Q: What does HSE give for Te substituting for S (site 1 of 4) in K4PdP2S8 in P-1 (12.5% Te)?
A: The computed width of the largest electronic gap close to E$_{F}$ is 2.490 eV and the computed occupied-unoccupied gap is 2.490 eV.

Task: estimate the GGA-PBEsol result for scheelite lutetium orthovanadate.
Answer: formation energy -3.0 eV atom⁻¹

Task: estimate the HSE result for a (110) slab of ZrNi$_{5}$Al$_{4}$ intermetallic in P4/mmm (t$_{film}$ = 8.2 Å).
Answer: computed band gap 0.0 eV

Q: What does HISS give for a (001) slab of ZrCuGe (zirconium copper germanide) in Pnma (t$_{film}$ = 11.0 Å)?
A: The work function φ is 3.3 eV.